Calculated properties

We ran HSE06 on an O vacancy near the interface of HfSiO4 on Si(001) (0.4 Å into the amorphous HfSiO4 from interface 1, the upper (001) face of Si against HfSiO4, at a site bonded to 1 Hf + 1 Si) (remark: one site in one model; one charge is only metastable; this method missed its lab check) and found that its transition level above valence band of Si (+1/0) is -0.04 eV, its transition level below conduction band of Si (+1/0) is 1.16 eV, its transition level above valence band of amorphous HfSiO4 (+1/0) is 2.73 eV and its transition level below conduction band of amorphous HfSiO4 (+1/0) is 3.17 eV.
We ran r2SCAN ΔSCF on r2SCAN+rVV10 geometries on a C atom (in C6H17HfN2O; bonded to 2 H, N and C; one of 2 alike) of the adsorbed product of the step O-Hf(NEtMe)3* + H2O → O-Hf(NEtMe)2(OH)* + HNEtMe (earlier: Hf(NEtMe)4 binds at O-H and loses NEtMe as HNEtMe) on hydroxylated α-Al2O3 (0001) facet with bridge-bonded OH at a surface concentration of 15.3/nm² (coverage 0.73 × 10¹⁴ cm⁻²) (remark: its lab check passed, but had no case like this; the product may have lower forms) and found that its core-level C 1s binding energy (from the vacuum level of the adsorbate-free surface, calibrated to one measured line) is 289.49 eV.
When H interstitial in amorphous In-Ga-O (In:Ga = 1:5) (avg. over sites) is calculated with HISS + transition-state theory with r2SCAN prefactors (remark: a learned potential made the glass; not checked against measurements; in r2SCAN it would probably ionise first at some sites), the log10 of the lowest-barrier hop's rate per second (charge -1, H moves among the metals, at 100 °C) is 1.6, the log10 of the lowest-barrier hop's rate per second (charge -1, H moves among the metals, at 250 °C) is 4.9 and the log10 of the lowest-barrier hop's rate per second (charge -1, H moves among the metals, at 400 °C) is 6.7.
We ran r2SCAN+rVV10 on H2S adsorbed on an amorphous Si3N4 surface carrying 4.3 F and 4.3 NH per nm² (molecularly adsorbed at 0.86 per nm²) (remark: one small patch, and a learned potential made the glass; the surface is metastable, as it has a lower form) and found that its net Bader charge on the adsorbate is 0.02 e and its vacuum level shift on adsorption is 0.18 eV.
When an O atom (neighbours Ga at 1.86 Å (which has 4 O), In at 2.04 Å (5 O), In at 2.12 Å (4 O); 2.6 Å from the defect) at an O vacancy holding one H (charge 0; as H on metal; the missing O was bonded to 2 In and 1 Ga; nearest metals Ga at 1.7 Å, In at 2.7 Å, Zn at 3.3 Å, Ga at 3.3 Å and In at 3.4 Å) in low-density amorphous structure of InGaZnO4 at 4.75 grams per cubic centimetre is calculated with LAK on r2SCAN geometries (remark: not checked against measurements; a learned potential made the glass), the isotropic ¹⁷O hyperfine coupling is -51.7 MHz, the principal ¹⁷O hyperfine value (smallest in size) is -41.8 MHz, the principal ¹⁷O hyperfine value (middle in size) is -42.3 MHz and the principal ¹⁷O hyperfine value (largest in size) is -71.2 MHz.
When a 5-layer stack of BN in Ab Bc Ab Ca Ab stacking (registry given bottom first, anions in caps) is calculated with r2SCAN+rVV10 (remark: not checked against measurements), the conduction band minimum relative to the vacuum above (at M) is -1.210 eV, the share of the conduction band minimum on layer 1 from the bottom is 7 %, the share of the conduction band minimum on layer 2 from the bottom is 48 %, the share of the conduction band minimum on layer 3 from the bottom is 28 %, the share of the conduction band minimum on layer 4 from the bottom is 13 % and the share of the conduction band minimum on layer 5 from the bottom is 3 %.
When a surface O atom (bonded to Si; accepting an H bond from N, accepting an H bond from O; 0.4 Å below the adsorbate-free surface's top heavy atom) beside reacted Sn(iPr)(NMe2)3 (turned into C9H27N3Sn (with H2 from the slab, on O)) on low-cristobalite SiO2 (101) facet terminated by single silanols at 4.9/nm² (coverage 0.61 × 10¹⁴ cm⁻²) is calculated with r2SCAN+rVV10 (remark: other products may be lower), the bond length O-Si is 1.58 Å, the hydrogen-bond length from H to its acceptor (accepted from O) is 1.77 Å and the hydrogen-bond length from H to its acceptor (accepted from N) is 1.60 Å.
When interstitial S in Al3Sc (Pm-3m) (under 1 bar each of H2S and H2, if no compound forms) is calculated with RPBE on rescaled r2SCAN geometries (remark: not checked against measurements), the log10 of the solubility in S atoms per host atom (100 °C) is -33.7, the log10 of the solubility in S atoms per host atom (400 °C) is -19.5 and the log10 of the solubility in S atoms per host atom (800 °C) is -12.7.
We ran HISS on an N vacancy with added F near the interface of SiO2 on the polar faces of GaN (1.3 Å deep in GaN, interface 1, Ga-face (0001) GaN/SiO2) (remark: one site in one model; the defect moves or rebonds away from this site; its depth differs with its charge; not checked against measurements) and found that its binding energy (positive if bound) relative to a free F atom (charge +1 before and after) is 4.09 eV.
When the reaction Rh(Cp)* → Rh(cyclo[CCHCHCHCH])* + H* on Rh(111) is calculated with r2SCAN+rVV10//rev-vdW-DF2 (remark: the same calculation in rev-vdW-DF2 missed its lab check; the slab's lower magnetic state isn't used), the activation barrier from the adsorbed reactant is 1.13 eV.
We ran PBE0-D3(BJ) on the gas-phase reaction PH2Br → PH + HBr (remark: not checked against measurements) and found that its reaction enthalpy at 298 K is 230.2 kJ/mol and its reaction entropy at 298 K and 1 bar is 127 J/(mol K).
When an O vacancy in amorphous Ga-Zn oxide (Ga:Zn = 5:1) (174-atom sample no. 3) is calculated with HSE06 (relaxed in HSE06) + transition-state theory with r2SCAN prefactors (remark: a learned potential made the glass; not checked against measurements; corrected for the glass's own relaxation), the activation energy of the defect's diffusivity (charge +2, 100 to 400 °C) is 1.54 eV and the log10 of the diffusivity's Arrhenius prefactor in cm²/s (charge +2, 100 to 400 °C) is -1.3.
When the etch step (*Ge)2(*SiCl)GeCl + Cl2(g) → (*Ge)2GeCl2 + *SiCl2 (Cl2 breaking the Ge-Si dimer bond) on chlorine-passivated Si0.5Ge0.5(100)-2×1 surface with a single Cl bonded to every dimer atom (target Ge bound before the step to Cl at 2.16 Å, Si at 2.47 Å and two Ge neighbours at 2.44 and 2.45 Å, 2.47 Å bond severed, in-plane cell area 1.22 nm²) is calculated with r2SCAN+rVV10 (remark: a state is metallic, and so sensitive to the k-mesh; one random arrangement of the alloy), the zero-point correction to the activation barrier (from the adsorbed state) is -0.02 eV and the zero-point correction to the transition-state energy (relative to the separated reactants) is -0.01 eV.
We ran a collision-limit estimate on PBE0-D3(BJ) on the gas-phase reaction RuI2 → RuI + I (remark: not checked against measurements; spin-orbit coupling is treated only roughly) and found that its log10 of an upper bound on the high-pressure rate constant in s⁻¹ (200 °C) is -13.6, its log10 of an upper bound on the high-pressure rate constant in s⁻¹ (300 °C) is -8.4 and its log10 of an upper bound on the high-pressure rate constant in s⁻¹ (400 °C) is -4.7.
When near-surface diffusion of atomic H into the Cu(110) slab (from the most stable absorbed state of H at depth ≤ 2.15 Å to that at depth 2.15–4.3 Å, at 1.8 atoms/nm², tunneling ignored) is calculated with BEEF-vdW + harmonic transition-state theory on rescaled rev-vdW-DF2 geometries and vibrations, the log10 of the rate constant in s⁻¹ (200 °C) is 8.5, the log10 of the rate constant in s⁻¹ (300 °C) is 9.2 and the log10 of the rate constant in s⁻¹ (400 °C) is 9.8.
We ran rev-vdW-DF2//r2SCAN+rVV10 on the reaction Si2H6(g) → Si2H5* + H* (dissociative adsorption) at the two atoms of the upper terrace's last dimer (bare Si and bare Si) on Si(001)-(2×1):H surface with SB steps of the rebonded type, bare only at the reaction site (4.73 nm² supercell) (remark: not checked against measurements; a bare dimer is flat rather than buckled in some state) and found that its adsorption energy before reaction (negative if bound) is -0.37 eV and its reaction energy (from the separated reactants to the product) is -2.21 eV.